Calculated properties

linear response in PBEsol, with spin-orbit coupling gives Bi5 Pd3 Te1 (space group No. 156) a λep including spin-orbit effects of 0.45.